Ge (space group Fd-3m), ordered alloy with bismuth at a site fraction x = 1/16 on the germanium sublattice, neutral Ge15Bi supercell, space group F-43m, uniaxial tension along [111], all other stress components relaxed
functional: r2SCAN
remark: the structure may change to another form before the highest stress
length of the most stretched Ge–Ge bond at 12.5% tensile strain: 2.817 Å
length of the most stretched Ge–Ge bond at 15% tensile strain: 2.902 Å
length of the most stretched Ge–Ge bond at 17.5% tensile strain: 3.038 Å
length of the most stretched Ge–Ge bond at 18.8% tensile strain: 3.121 Å
length of the most stretched Ge–Ge bond at 20% tensile strain: 3.294 Å